DFT results

With G0W0 with spin-orbit coupling, we obtain for Bi2MgSnO6 (No. 146) a calculated VBM–CBM gap of 4.11 eV.

With DFT-r2SCAN, we obtain for TbReB4 (Pbam) (remark: 4f levels left out) a calculated VBM–CBM gap of 0.00 eV.

With HSE06+D3, we obtain for Mo7SF48 (Im-3m) a calculated VBM–CBM gap of 6.02 eV.

With r2SCAN0, we obtain for Y8WSi7O28 (No. 8) a calculated VBM–CBM gap of 3.63 eV.